DFT results

## SiHCl<sub>3</sub> adsorbed on Si-terminated TaSi<sub>2</sub>(10-12) precovered with 15.7 F per nm², in-plane cell area 1.53 nm²
rev-vdW-DF2 results
remark: the surface itself rearranges; the layer rearranges into a lower form than its reference; the layer has a lower arrangement that the search missed; the search may have missed a lower arrangement of the layer; may include a further rebuilding of the surface
max. Cl-Si bond length (adsorbate): 2.06 Å
Si-H bond length of the adsorbed species: 1.48 Å

## SiH2Cl2 adsorbed on Co/Si-terminated CoSi(100) precovered with 2.6 acac per nm², 1.56 nm² cell, acac: acetylacetonate
rev-vdW-DF2 results
remark: it may split as it lands
max. Cl-Si bond length (adsorbate): 2.08 Å
max. Si-H bond length (adsorbate): 1.48 Å